[r2SCAN, against HSE06's band edges] ordered Hf0.5Ti0.5O2 (#2), interstitial zinc (Zn_i): ionisation energy of the defect's deepest level with respect to the closer band edge = 1.04 eV
[r2SCAN, against HSE06's band edges] Mg2GeO4 (#227), interstitial gold (Au_i): ionisation energy of the defect's deepest level with respect to the closer band edge = 1.42 eV
[r2SCAN, against HSE06's band edges] Bi3ScO6 (#148), interstitial aluminum (Al_i): ionisation energy of the defect's deepest level with respect to the closer band edge = 0.96 eV
[r2SCAN, against HSE06's band edges] CuCdGaS3 (#8), cadmium-site silver (Ag_Cd): ionisation energy of the defect's deepest level with respect to the closer band edge = 0.54 eV, EA − EV = 0.54 eV, defect capture barrier Eb (classical) = 2.00 eV, acceptor-related emission peak energy = 0.79 eV
[r2SCAN, against HSE06's band edges] Sc2Mo3O12 (#60), interstitial aluminum (Al_i): ionisation energy of the defect's deepest level with respect to the closer band edge = 2.13 eV
[r2SCAN, against HSE06's band edges] BaTiO3 (Amm2), interstitial Ag: ionisation energy of the defect's deepest level with respect to the closer band edge = 1.74 eV
[r2SCAN, against HSE06's band edges] YBiO3 (#161), interstitial aluminum (Al_i): ionisation energy of the defect's deepest level with respect to the closer band edge = 1.50 eV
[r2SCAN, against HSE06's band edges] Sr3MoO6 (#148), interstitial iron (Fe_i): ionisation energy of the defect's deepest level with respect to the closer band edge = 1.90 eV
[r2SCAN, against HSE06's band edges] Cu2CdGeTeS3 (#8), sulfur-site phosphorus (P_S): ionisation energy of the defect's deepest level with respect to the closer band edge = 0.11 eV, dopant acceptor ionization energy EA − EV = 0.11 eV
[a hydrogen-like model (on r2SCAN+rVV10's band mass)] BaGa2Sb2 (#62), interstitial hydrogen (H_i) (remark: a hydrogen-like estimate): ionisation energy of the defect's deepest level with respect to the closer band edge = 0.01 eV, donor ionization energy ΔED from the conduction band edge = 0.01 eV
[r2SCAN+rVV10, against HSE06's band edges] BiIn3S4 (#9), interstitial iron (Fe_i): ionisation energy of the defect's deepest level with respect to the closer band edge = 0.55 eV
[r2SCAN, against HSE06's band edges] Bi2TeO6 (Cmce), Sn on Te's site: ionisation energy of the defect's deepest level with respect to the closer band edge = 0.70 eV
[a hydrogen-like model (on r2SCAN+rVV10's band mass)] In5SnSb3Te (P1), interstitial H (remark: a hydrogen-like estimate): ionisation energy of the defect's deepest level with respect to the closer band edge = 0.00 eV, donor ionization energy ΔED from the conduction band edge = 0.00 eV
[r2SCAN, against HSE06's band edges] Ag2ZnIn2S5 (#8), interstitial cobalt (Co_i): ionisation energy of the defect's deepest level with respect to the closer band edge = 0.58 eV
[r2SCAN, against HSE06's band edges] Sr2Ga2O5 (Pbca), interstitial Al: ionisation energy of the defect's deepest level with respect to the closer band edge = 1.75 eV
[a hydrogen-like model (on r2SCAN+rVV10's band mass)] zinc-blende InAs, interstitial hydrogen (H_i) (remark: a hydrogen-like estimate): ionisation energy of the defect's deepest level with respect to the closer band edge = 0.00 eV, donor ionization energy ΔED from the conduction band edge = 0.00 eV